DFT results

HSE06 on r²SCAN geometries run on amorphous InGaO_x (In/Ga = 3/1), O atom (bonded to 4 In at 2.08 to 2.31 Å), pristine structure from quench run 5 (remark: such values missed their lab check; a learned potential made the glass) finished: ¹⁷O quadrupolar coupling constant C_Q = -1.59 MHz
DD-r²SCAN run on α-Al2O3 (R-3c), interstitial Ag, net spin 1 μB at charge +2 and 0 μB at charge +1 (remark: the same atoms are lower as another defect; such values missed their lab check) finished: vertical optical emission energy, conduction band to defect, charge +2 before capture = 5.80 eV, E_opt (vertical), electron photoionization to the conduction band from charge +1 = 8.62 eV, Eem for hole capture at q = +1 (vertical, if radiative) = 1.53 eV, vertical photoionization energy for hole emission from charge state +2 = 4.35 eV
HSE06 on r²SCAN geometries run on amorphous 3:1:1 indium-gallium-zinc oxide, O atom (bonded to 3 In and 1 Ga at 2.08 to 2.28 Å), pristine structure from quench run 5 (remark: such values missed their lab check; a learned potential made the glass) finished: ¹⁷O quadrupolar coupling constant C_Q = 2.12 MHz
transition-state theory on HSE06-D3(BJ)//r²SCAN+rVV10 run on hydrogen-terminated silicon (110) with one Si-H bond per top-layer atom, etch step (*Si)(*SiH)2Si(OCH3) + H2O(g) → (*Si)(*SiH)Si(OCH3)(OH) + *SiH2 (H2O breaking the Si-Si chain bond), 1.25 nm² slab model (remark: r2SCAN+rVV10 missed its lab check on barriers) finished: log10 of the forward rate per vacant site (s⁻¹) from the gas at a reactant partial pressure of 1 Torr and 25 °C = -31.1, log10 of the forward rate per vacant site (s⁻¹) from the gas at a reactant partial pressure of 1 Torr and 250 °C = -16.8, log10 of the forward rate per vacant site (s⁻¹) from the gas at a reactant partial pressure of 1 Torr and 600 °C = -9.0, log10 of the forward rate constant (s⁻¹) at 25 °C, starting from the adsorbed reactant = -24.3
r²SCAN run on amorphous GaZnO_x (Ga/Zn = 1/2), O atom (bonded to 4 Zn; 2.92 Å from the defect) at an O vacancy holding one H (charge -1; as H on metal; the missing O was bonded to 1 Ga and 3 Zn; nearest metals Zn at 1.7 Å, Ga at 1.9 Å, Zn at 1.9 Å, Zn at 2.0 Å and Zn at 3.5 Å) (remark: such values missed their lab check; a learned potential made the glass; it may ionize in a larger cell; metals trap two of the electrons, and in HSE06 such forms are almost never as stable as charge +1) finished: ¹⁷O quadrupolar coupling constant C_Q = -1.85 MHz, asymmetry ηQ of the quadrupole coupling tensor = 0.48
r²SCAN-D4//ωB97X-D3(BJ) run on bimolecular gas-phase insertion step SiF2 + SiF4 → SiF3SiF3 finished: enthalpy of reaction at 298 K = -131.7 kJ mol⁻¹
RPBE//rev-vdW-DF2 run on reaction Ni(EtCp)2(g) + 2 SiH2Cl2(g) → NiSi2(s) + 2 cyclo[C(CHCH3)CHCHCHCH](g) + H2(g) + 4 HCl(g) (remark: this method missed its lab check, putting depositions too far uphill) finished: ΔE_rxn (electronic) = 2.95 eV, reaction free energy at 200 °C with each gas at 1 bar = 0.09 eV, reaction free energy at 300 °C with each gas at 1 bar = -0.42 eV, reaction free energy at 400 °C with each gas at 1 bar = -0.95 eV
rev-vdW-DF2 run on reaction SiH3N(CH3)2* → SiH2N(CH3)2* + H* on Si-terminated CoSi2(111) precovered with 3.6 CO per nm², lateral cell area: 1.12 nm² (remark: this method missed its lab check on clean surfaces' barriers; the clean surface was searched harder than the layer; the clean surface's value is doubtful) finished: TS energy shift, covered minus clean surface, gas-referenced = 0.19 eV